DFT results

aqueous cleavage of the Sb-O bond of Sb(OH)2-OSb(OH)2 (a cluster model of the native oxide of a III-V compound of Sb) by HF, 3 further explicit waters, etchant at 1 mol/L, associative path by PBE0-D3(BJ)/SMD//B3LYP-D4 (remark: this method missed its lab check) → ΔG(separated reactants → reactant complex) at 25 °C 9.7 kJ/mol, ΔG of the first intermediate (adduct) vs. separated reactants at 25 °C 25.9 kJ/mol, Gibbs energy ΔG at 25 °C of transition state 2 (2 hydrogen transfers) referenced to infinitely separated reactants 28.5 kJ/mol, ΔG of the second intermediate vs. separated reactants (adduct, 25 °C) 1.2 kJ/mol, ΔG of the product complex vs. separated reactants (25 °C) 1.2 kJ/mol
amorphous indium gallium zinc oxide with an atomic ratio of In:Ga:Zn = 4:1:1, O atom (bonded to 2 In and 1 Ga; to 3 In and 1 Ga without the defect; 3.64 Å from the defect) at interstitial H (charge -1; as a hydroxyl; nearest metals In at 2.3 Å, Zn at 2.4 Å, In at 2.5 Å, Zn at 2.5 Å and In at 2.7 Å) by LAK on r²SCAN geometries (remark: such values missed their lab check; a learned potential made the glass; it may ionize in a larger cell; metals trap two of the electrons, and in HSE06 such forms are almost never as stable as charge +1) → NQCC C_Q for ¹⁷O 4.46 MHz
an isolated pair of neutral Mn and Sr atoms, lowest electronic state found, head-on collision, by centre-of-mass energy by scalar-relativistic Hartree-Fock (remark: not checked against measurements) → r_min(E = 1 eV) 2.912 Å, r_min(E = 3 eV) 2.365 Å, r_min(E = 10 eV) 1.785 Å, r_min(E = 30 eV) 1.372 Å, r_min(E = 100 eV) 1.047 Å, r_min(E = 300 eV) 0.810 Å
bcc Mo(110) / I4/mmm Al4Ca(100) junction, listed from the bottom up, matched at 21:3 surface cells, strained by up to 0.8%, each crystal's close-packed rows turned from the last one's by 9° by r²SCAN + Landauer transport (remark: this method missed its lab check on sharp joins of pure metals; an idealized interface) → RA 2.76 fΩ m², 1 − T̄ for electrons incident from the lower Mo (T̄ = mean transmission probability) 80.2 %, R̄ (incident from the upper Al₄Ca) 47.7 %, areal Landauer conductance 0.2318 ×10¹⁵ S/m²